First-principles data

[optB88-vdW//rev-vdW-DF2] Ru(acac)2(CO)2 adsorbed on Ru(10-15) precovered with 1.2 acac per nm², 1.69 nm² cell, acac: acetylacetonate (remark: the same calculation in rev-vdW-DF2 missed its lab check on clean surfaces): adsorption energy (negative if bound) = -3.00 eV
[r2SCAN on HSE06 geometries] tetragonal SrTiO3, Mg(Ti)-Va(O) pair, charge +1, spin 1/2, on the O site with 4 Sr and 2 Ti at a mean 2.49 Å, about C1 symmetry, nucleus: Sr with 11 O at 2.60 to 2.84 Å, 2.6 Å from the atom with the most spin (remark: this charge is never the stable one; some of the distortion may be the host's own): quadrupole coupling eQVzz/h of ⁸⁷Sr = -30.0 MHz, net spin on the atom (in its Voronoi cell) = -0.004 electrons
[HSE06 + transition-state theory with r2SCAN prefactors] vacant O site in amorphous In–Ga–Zn oxide (In:Ga:Zn = 2:3:1), site mean (remark: a learned potential made the glass; not checked against measurements; leaves out hops that are too fast for the theory, which lowers the mean): log10 of the lowest-barrier hop's rate per second (charge +2, the vacancy moves, at 400 °C) = 7.8
[rev-vdW-DF2] hydroxylated α-cristobalite SiO2(101) (single silanols, 4.9 OH/nm²), band of the O-C stretch of CH3 bonded to O (mixed with the Si-O stretch of O bonded to C and Si; 3 modes per cell) at the reacting site after the step O-H* + Si(nPr)(OMe)3 → O-Si(OMe)3* + C3H8, lateral cell size 1.6 nm² (remark: not checked against measurements; the product may have lower forms): infrared intensity (per cell, field normal to the surface) = 220 km/mol
[r2SCAN+rVV10] polar orthorhombic (Pca21) Hf0.5Zr0.5O2 with Ga on 12.5% of the cation sites and compensating vacancies on 3.12% of the O sites, (111) film at +2% biaxial strain, one quasi-random Hf14Zr14Ga4O62 cell, lowest unconstrained path found for polarization reversal in 32 formula units (remark: the polar phase is strongly distorted): volume per cation site (at the transition state) = 33.51 Å³, calculated band gap (at the transition state) = 4.19 eV
[G0W0@ωB97X-D3(BJ)//ωB97X-D3(BJ)] gaseous PH3, name: phosphine: binding energy of occupied level 1 (counted from the highest, with levels of like energy grouped) = 10.6 eV, binding energy of occupied level 2 (counted from the highest, with levels of like energy grouped) = 13.9 eV
[PBEsol (partly with r2SCAN force constants) + T-matrix and Boltzmann transport] 4H-SiC, Ni(Si) center, 4H, Si(h) site, charge state -2, 2 unpaired electrons, free-carrier scattering neglected, defect concentration 1×10²⁰ cm⁻³, directionally averaged (remark: the same calculation in r2SCAN missed its lab check on dopants that give free carriers; the defect's scattering is probably a little low; leaves out scattering by the defect's spin or reorientation; from a small supercell, whose images affect the defect strongly; the force constants are rough; sensitive to a small gap between the defect's levels): lattice thermal conductivity at 300 K (free paths limited by boundaries to 20 nm) = 22.2 W/(m K), lattice thermal conductivity at 300 K (free paths limited by boundaries to 100 nm) = 41.0 W/(m K), lattice thermal conductivity at 300 K (free paths limited by boundaries to 1000 nm) = 54.8 W/(m K)
[r2SCAN+rVV10] niobium (110) surface, bare before adsorption, with 4.3 × 10¹⁴ I atoms/cm² adsorbed, lateral cell area of 0.92 nm²: mean Bader charge before the modification (surface Nb bonded to 1 I of the added atoms) = -0.10 e, mean Bader charge after the modification (surface Nb bonded to 1 I of the added atoms) = 0.05 e, mean length of the intact back bonds to Nb before the modification (surface Nb bonded to 1 I of the added atoms) = 2.827 Å, mean length of the intact back bonds to Nb after the modification (surface Nb bonded to 1 I of the added atoms) = 2.816 Å
[HSE06] ordered Hf0.5Zr0.5O2 in Pc, Mn(Hf) center, polar orthorhombic phase, Hf and Zr in alternate (001) planes, charge 0, spin 3/2, about C1 symmetry, nucleus: O with 1 Mn at 2.00 Å, 1 Hf at 2.13 Å and 2 Zr at 2.13 to 2.31 Å, 2.0 Å from the atom with the most spin: principal ¹⁷O hyperfine value (smallest in size) = -0.95 MHz, principal ¹⁷O hyperfine value (middle in size) = -2.39 MHz, principal ¹⁷O hyperfine value (largest in size) = 5.90 MHz, core-polarization part of the isotropic ¹⁷O hyperfine coupling = -2.00 MHz
[RPBE] cubic CoAl in Pm-3m, [100] tensile test at a constant confining pressure of 4 GPa, other stresses relaxed, stress and strain measured from the hydrostatically compressed state (remark: not checked against measurements; in r2SCAN an instability sets in before the peak): ideal tensile strength (first peak of the true stress) = 44.0 GPa, engineering tensile strain at the peak stress = 62.5 %
[r2SCAN+rVV10] hydroxylated (-111) surface of monoclinic HfO2 with 2.3 terminal OH/nm² and 2.3 bridging OH/nm², band of the O-H stretch of hydrogen-bonded OH bonded to two Hf (the higher in wavenumber of 2 such; one mode per cell) at the reacting site after the step O-H* + SiCl4 → O-SiCl3* + HCl, lateral cell size 1.3 nm² (remark: not checked against measurements; the product may have lower forms): infrared intensity (per cell, field normal to the surface) = 37 km/mol
[r2SCAN+rVV10//rev-vdW-DF2] H2* → 2 H* over hfac-covered Rh(211) at an hfac density of 2.2 nm⁻², 1.78 nm² cell, hfac: hexafluoroacetylacetonate (remark: the same calculation in rev-vdW-DF2 missed its lab check on clean surfaces' barriers; the layer rearranges into a lower form than its reference; the search may have missed a lower arrangement of the layer; the slab's lower magnetic state isn't used): reverse activation barrier from the separately adsorbed products = 0.61 eV
[PBE0-D3(BJ)//ωB97X-D3(BJ)] the gas-phase dissociative ionization e⁻ + MnCp(CO)(OH2) → Mn(CO)(OH2)⁺ + Cp + 2 e⁻ (remark: not checked against measurements; a ground state's spin is unsure): thermochemical threshold energy at 0 K = 8.88 eV
[r2SCAN with HSE06 band edges] ceria (CeO2) in Fm-3m, Pt(Ce) center (remark: such peaks were too low in GaN): emission peak if radiative (electron capture at charge -1) = 1.44 eV
[RPBE//rev-vdW-DF2] reaction Hf(NH3)CpCl3* → Hf(NH2)CpCl3* + H* on Hf/N-terminated HfN(100) (remark: an adsorbate's ring lies on the surface, and has nearly left its metal; the barrier may be far too high, as the path may not begin at the reactant's lowest pose): activation barrier from the adsorbed reactant = 1.62 eV
[HSE06 on r2SCAN geometries] amorphous In-Ga-Zn-O (In:Ga:Zn = 5:1:6), O atom (bonded to 2 In and 2 Zn; 2.98 Å from the defect) at an O vacancy holding one H (charge +1; as H on metal; the missing O was bonded to 1 In and 2 Zn; nearest metals Zn at 1.9 Å, Zn at 2.0 Å, In at 2.3 Å, Zn at 2.8 Å and Zn at 3.1 Å) (remark: such values missed their lab check; a learned potential made the glass; includes a lasting rearrangement of the glass): quadrupole coupling C_Q of ¹⁷O = 2.63 MHz
[DD-PBE0 on HSE06 geometries] β-Ga2O3 in C2/m, Li on Ga's site, charge +1, spin 3/2, on the Ga site with 4 O at a mean 1.84 Å, about Cs symmetry, nucleus: Ga with 6 O at 1.93 to 2.06 Å, 4.39 Å from the atom with the most spin, mean of 2 alike (remark: the ground state is unsure; the sign means little, as η is near 1): quadrupole coupling eQVzz/h of ⁶⁹Ga = 10.6 MHz
[ωB97M-V//ωB97X-D3(BJ)] the reactant complex of the gas-phase insertion TaH3Cp2 + SiCl2 → TaH2(SiHCl2)Cp2, singlet (remark: not checked against measurements): enthalpy at 298 K relative to the separated reactants = -77.9 kJ/mol
[rev-vdW-DF2//r2SCAN+rVV10] initially bare cubic TaN(100), after adsorbing 1.3 H per nm², removal of one surface atom as TaH(g), 0.77 nm² cell (remark: not checked against measurements; an upper bound; the starting surface has a lower form): removal energy (at the easiest site found, with any ligands taken from the surface) = 9.17 eV
[HSE06-D3(BJ)//r2SCAN+rVV10 with a ωB97M-V cluster correction] hydrogen-passivated Si(100)-2×1 surface with one H bonded to each dimer Si atom, reaction Si-H* + Ta(OEt)5 → Si-Ta(OEt)4* + EtOH (ligand exchange on a hydrogen-ended surface), periodic cell with a 1.18 nm² cross section (remark: not checked against measurements): adsorption energy before reaction (negative if bound) = -0.95 eV, reaction energy (from the separated reactants to the separated products) = 0.25 eV, reaction energy (from the separated reactants to the adsorbed products, before desorption) = -0.31 eV, desorption energy of the gaseous product = 0.56 eV
[r2SCAN] diffusion of the Si self-interstitial along the coincidence interface of B20 CoSi(001) with Ta-terminated WC-type TaN(0001), commensurate 8:21 interface supercell, rotated 0°, TaN strained -0.5%/-1.5% (remark: this method missed its lab check; an idealized interface; a path might leave an antisite behind; the host has moments that may be an artifact; not relaxed in its magnetic state; the defect's lowest form includes an antisite, and might come apart; r2SCAN probably overstates its magnetism; the interface was relaxed in a higher electronic state): migration barrier in the easiest direction minus the bulk's = 1.25 eV
[PBEsol on r2SCAN geometries] Ta-site Bi in amorphous TaC, mean of the per-site values (remark: not checked against measurements; a learned potential made the glass; some hops don't start from their lowest state; some hops differ from the host atom's; sites were chosen for an easy hop of the host's atom): binding energy to a neighbouring Ta vacancy (positive if they attract) = 0.97 eV
[r2SCAN+rVV10] β-Si3N4(0001) functionalized with 6.0 NH2 and 6.0 NH per square nanometer, reaction N-H* + BEt3 → N-BEt2* + C2H6 (first ligand exchange), periodic cell with a 1.50 nm² cross section: H-C distance at the transition state (a bond that the reaction forms) = 1.39 Å, B-N distance at the transition state (a bond that the reaction forms) = 1.62 Å, N-H distance at the transition state (a bond that the reaction breaks) = 1.33 Å, B-C distance at the transition state (a bond that the reaction breaks) = 1.88 Å, lower bound on the transition state's imaginary frequency = 1325 cm-1
[LAK on r2SCAN geometries] amorphous In-Ga-Zn oxide (In:Ga:Zn = 2:1:1), In atom (neighbours O at 2.10, 2.17, 2.19, 2.25, 2.31 and 2.32 Å; nearest metal Ga at 3.24 Å; 5.18 Å from the defect) at an O vacancy holding one H (charge 0; as H on metal; the missing O was bonded to 1 In, 1 Ga and 1 Zn; nearest metals Ga at 1.7 Å, Zn at 1.9 Å, In at 2.5 Å, In at 3.7 Å and In at 3.9 Å) (remark: not checked against measurements; a learned potential made the glass; it may ionize in a larger cell; the isotropic part lacks core polarization; this form is never the stable one in HSE06): isotropic ¹¹⁵In hyperfine coupling = 154 MHz, principal ¹¹⁵In hyperfine value (smallest in size) = 149 MHz, principal ¹¹⁵In hyperfine value (middle in size) = 150 MHz, principal ¹¹⁵In hyperfine value (largest in size) = 163 MHz